Computed values

Task: estimate the r²SCAN, harmonic result for TlV5Se8 (Cm).
Answer: one-dimensional root-mean-square displacement of thallium at 298 K from r2SCAN 0.2352 Å

Task: estimate the r²SCAN, harmonic result for TlSbO4 (P21/c) (element: Tl).
Answer: one-dimensional root-mean-square displacement of thallium at 298 K from r2SCAN 0.082 Å